Computed values

Q: What does optB88-vdW give for cubic CsGeCl3 (Pm-3m)?
A: The average electron effective mass is 0.19 m_e.

Q: What does PBEsol give for TaN (P63mc)?
A: The density of states within about 0.2 eV of the Fermi energy is 0.215 states/eV per atom and the total-energy difference E − E_P-62m is 463.6 meV per atom.

Q: What does PBEsol give for monoclinic MoW2Nb2 (C2/m) ((001) in-plane biaxial strain of -1%)?
A: The density of states within about 0.2 eV of the Fermi energy is 0.510 states/eV per atom, the energy relative to the unstrained structure is 3.464 meV per atom and the average of the two in-plane principal stresses (tension taken as positive) is -3.522 GPa.

Task: estimate the GFN1-xTB (tight binding) result for monoclinic ZrS2 (P2_1/c) (remark: doubtful).
Answer: average electron effective mass 3.21 m_e

Task: estimate the AM05 result for a sheet of Pt3Se4Te2 (+2% biaxial strain in its plane).
Answer: theoretical Eg 0.00 eV

Q: What does PET-OMat-S (machine-learned potential) give for trigonal ordered Ti0.75Hf1.25C (P3m1) (remark: without LO-TO splitting)?
A: The maximum zone-center phonon frequency (no LO-TO splitting) is 613 1/cm.

Q: What does vdW-DF-C09 give for CoNi3Si8 (C2/m)?
A: The V/N is 13.1 Å³/atom.

In experiments on Ba0.5Sr0.5TiO3 (alloy, Pm-3m), the electronic permittivity is 5.43 (298 K, square of refractive index, film deposited at 25% OMR, refractive index squared) and the refractive index is 2.37 (film, at 600 nm, 298 K).
Q: What does PBE give for BaSrTi2O6 (P4mm)?
A: The frequency of the lowest Γ-point optical mode (negative values denote imaginary frequencies) is -99.03 1/cm, the mean clamped-ion dielectric constant is 5.901, the orientationally averaged refractive index in the long-wavelength limit is 2.429 and the birefringence (ne − no) is -0.173.

Task: estimate the PET-OMat-S (machine-learned potential) result for NbP (I41md) (+2.25% biaxial strain in the (001) plane).
Answer: energy relative to the unstrained structure 17.26 meV per atom and average of the two in-plane principal stresses (tension taken as positive) 7.415 GPa

Q: What does r²SCAN give for tetragonal ZnPbS2 (P-4m2)?
A: The volumetric mass density is 5.289 g/cm3, the ⟨dNN⟩ is 2.489 Å, the a is 4.060 Å, the c-axis length is 6.413 Å and the mean Pb-site bond distance (CN = 4) is 2.833 Å.

Q: What does PBE+D3(BJ) give for monoclinic ZnSnCd2O4 (Pm) ((001) in-plane biaxial strain of -2.4%)?
A: The energy relative to the unstrained structure is 5.711 meV per atom and the average of the two in-plane principal stresses (tension taken as positive) is -2.321 GPa.

Q: What does PBEsol give for orthorhombic Cr3FeC4 (Pmmm) (remark: doubtful: it includes the strain energy of another functional's geometry)?
A: The ΔHf is 0.21 eV per atom.